[PBEsol on rescaled r2SCAN geometries] single C atom inserted into amorphous Ti₃₅Al₁₅N₅₀, in one cell, at the most stable site, with nearby atoms Ti 2.04, Al 2.07, Ti 2.13, Ti 2.14, Ti 2.24, Ti 2.25 Å away, without zero-point energy (remark: not checked against measurements; a most stable site has a host atom moved to another place, and a lower one may have been missed; a learned potential made the glass): solution energy at the most stable site (per atom, from diamond) = -0.20 eV
[PBEsol on rescaled r2SCAN geometries] single B atom inserted into amorphous Ti₃₇Al₂₇C₃₆, in one cell, at the most stable site, with nearby atoms C 1.53, C 1.68, Ti 2.23, Ti 2.32, Ti 2.38, Ti 2.40, Ti 2.41, Ti 2.54, Ti 2.66 Å away, without zero-point energy (remark: not checked against measurements; a most stable site has a host atom moved to another place, and a lower one may have been missed; a learned potential made the glass): solution energy at the most stable site (per atom, from α-rhombohedral B) = -1.05 eV
[r2SCAN] single Cl atom inserted into amorphous Mo₂C, average over simulation cells, zero-point energy not included (remark: not checked against measurements; a site's energy may be too low, if the glass itself settled; a most stable site has a host atom moved to another place, and a lower one may have been missed; the glass itself settled at a site, which makes this unsure; a learned potential made the glass): solution energy at the most stable site (per atom, from Cl2 gas) = 0.80 eV
[r2SCAN] an extra He atom in amorphous W2N, in one cell, at the most stable site, with nearby atoms N 2.20, W 2.22, N 2.23, N 2.24, W 2.40, N 2.46, N 2.50, W 2.77 Å away, without zero-point energy (remark: not checked against measurements; a learned potential made the glass): solution energy at the most stable site (per atom, from He gas) = 1.18 eV
[r2SCAN] single C atom inserted into amorphous Ti₄₇N₃₃O₂₀, single model cell, deepest site, distances to Ti of 2.04, 2.08, 2.11, 2.13, 2.18, 2.29 Å, excluding zero-point vibrations (remark: not checked against measurements; a site's energy may be too low, if the glass itself settled; a most stable site has a host atom moved to another place, and a lower one may have been missed; a learned potential made the glass): solution energy at the most stable site (per atom, from diamond) = -1.18 eV
[PBEsol on rescaled r2SCAN geometries] single O atom inserted into amorphous W₃₆Si₁₄N₅₀, in one cell, at the most stable site, with nearby atoms Si 1.67, W 2.20, W 2.51, W 2.58 Å away, without zero-point energy (remark: not checked against measurements; a learned potential made the glass): solution energy at the most stable site (per atom, from triplet O2 gas) = -4.07 eV
[r2SCAN] single O atom inserted into amorphous W₃₉Si₂₃N₃₈, one amorphous cell, energetically most favourable site, Si 1.69 Å, Si 1.74 Å, W 2.17 Å nearby, zero-point energy excluded (remark: not checked against measurements; a learned potential made the glass): solution energy at the most stable site (per atom, from triplet O2 gas) = -4.40 eV
[PBEsol on rescaled r2SCAN geometries] an extra C atom in amorphous WN, in one cell, at the most stable site, with nearby atoms W 2.04, W 2.11, W 2.17, W 2.23, W 2.25, W 2.31 Å away, without zero-point energy (remark: not checked against measurements; a cell of the glass isn't fully settled; a most stable site has a host atom moved to another place, and a lower one may have been missed; a learned potential made the glass): solution energy at the most stable site (per atom, from diamond) = -0.17 eV
[RPBE on rescaled r2SCAN geometries] single Cl atom inserted into amorphous Ti₃₅Al₁₅N₅₀, in one cell, at the most stable site, with nearby atoms Al 2.47, Ti 2.47, Ti 2.57, Al 2.74, N 2.79, N 2.83 Å away, without zero-point energy (remark: not checked against measurements; the glass itself settled at a site, which makes this unsure; a cell of the glass isn't fully settled; a most stable site has a host atom moved to another place, and a lower one may have been missed; a learned potential made the glass): solution energy at the most stable site (per atom, from Cl2 gas) = -1.41 eV
[PBEsol on rescaled r2SCAN geometries] single O atom inserted into amorphous Ta₅₀N₃₂O₁₈, one cell, deepest site, neighbors: Ta (2.10 Å), Ta (2.12 Å), Ta (2.16 Å), Ta (2.18 Å), ZPE excluded (remark: not checked against measurements; the glass itself settled at a site, which makes this unsure; a most stable site has a host atom moved to another place, and a lower one may have been missed; a learned potential made the glass): solution energy at the most stable site (per atom, from triplet O2 gas) = -4.44 eV
[RPBE on rescaled r2SCAN geometries] single F atom inserted into amorphous WSi₂, single-cell value, strongest binding site, Si neighbor distances 1.68/2.22/2.74 Å, w/o ZPE (remark: not checked against measurements; a cell of the glass isn't fully settled; a learned potential made the glass): solution energy at the most stable site (per atom, from F2 gas) = -1.74 eV
[r2SCAN] single He atom inserted into amorphous Ti₃₇Al₂₇C₃₆, average over simulation cells, zero-point energy not included (remark: not checked against measurements; a site's energy may be too low, if the glass itself settled; a cell of the glass isn't fully settled; a most stable site has a host atom moved to another place, and a lower one may have been missed; a learned potential made the glass): solution energy at the most stable site (per atom, from He gas) = 1.40 eV
[RPBE on rescaled r2SCAN geometries] single F atom inserted into amorphous Ta₅₀Si₂₀N₃₀, average over simulation cells, zero-point energy not included (remark: not checked against measurements; a most stable site has a host atom moved to another place, and a lower one may have been missed; the glass itself settled at a site, which makes this unsure; a learned potential made the glass): solution energy at the most stable site (per atom, from F2 gas) = -2.77 eV
[r2SCAN] single B atom inserted into amorphous Ta₃₆Si₁₄N₅₀, in one cell, at the most stable site, with nearby atoms N 1.44, N 1.52, N 1.53, Si 2.19, Ta 2.58, Ta 2.71, Ta 2.95 Å away, without zero-point energy (remark: not checked against measurements; a learned potential made the glass): solution energy at the most stable site (per atom, from α-rhombohedral B) = -0.51 eV
[RPBE on rescaled r2SCAN geometries] single Ar atom inserted into amorphous TiN, in one cell, at the most stable site, with nearby atoms Ti 2.68, Ti 2.71, N 2.76, N 2.77, Ti 2.82, Ti 2.89, N 2.93, N 2.94, N 3.06, N 3.07, Ti 3.23, Ti 3.36, Ti 3.37 Å away, without zero-point energy (remark: not checked against measurements; a site's energy may be too low, if the glass itself settled; a most stable site has a host atom moved to another place, and a lower one may have been missed; a learned potential made the glass): solution energy at the most stable site (per atom, from Ar gas) = 3.26 eV
[PBEsol on rescaled r2SCAN geometries] an extra O atom in amorphous Ru46W28N26, in one cell, at the most stable site, with nearby atoms W 1.95, W 2.11, W 2.15 Å away, without zero-point energy (remark: not checked against measurements; a site's energy may be too low, if the glass itself settled; a most stable site has a host atom moved to another place, and a lower one may have been missed; a learned potential made the glass): solution energy at the most stable site (per atom, from triplet O2 gas) = -2.51 eV
[RPBE on rescaled r2SCAN geometries] an extra H atom in amorphous W4N, in one cell, at the most stable site, with nearby atoms W 1.87, W 1.87, W 1.94 Å away, without zero-point energy (remark: not checked against measurements; a learned potential made the glass): solution energy at the most stable site (per atom, from H2 gas) = -0.06 eV
[r2SCAN] single B atom inserted into amorphous Ta₄N₅, in one cell, at the most stable site, with nearby atoms N 1.45, N 1.49, N 1.50, Ta 2.61, Ta 2.71, Ta 2.97, Ta 2.99 Å away, without zero-point energy (remark: not checked against measurements; a most stable site has a host atom moved to another place, and a lower one may have been missed; a learned potential made the glass): solution energy at the most stable site (per atom, from α-rhombohedral B) = -0.43 eV
[r2SCAN] single F atom inserted into amorphous W₃₆Si₁₄N₅₀, average over simulation cells, zero-point energy not included (remark: not checked against measurements; the glass itself settled at a site, which makes this unsure; a most stable site has a host atom moved to another place, and a lower one may have been missed; a cell of the glass isn't fully settled; a learned potential made the glass): solution energy at the most stable site (per atom, from F2 gas) = -4.33 eV
[PBEsol on rescaled r2SCAN geometries] single B atom inserted into amorphous WN, average over simulation cells, zero-point energy not included (remark: not checked against measurements; a most stable site has a host atom moved to another place, and a lower one may have been missed; a learned potential made the glass): solution energy at the most stable site (per atom, from α-rhombohedral B) = -1.19 eV
[r2SCAN] single Ar atom inserted into amorphous Ti₃₅Al₁₅N₅₀, in one cell, at the most stable site, with nearby atoms Ti 2.57, Ti 2.58, Ti 2.58, N 2.69, Al 2.71, N 2.72, N 2.83, N 2.83, N 2.85, Ti 3.01, Ti 3.06, Ti 3.16 Å away, without zero-point energy (remark: not checked against measurements; a most stable site has a host atom moved to another place, and a lower one may have been missed; a learned potential made the glass): solution energy at the most stable site (per atom, from Ar gas) = 3.53 eV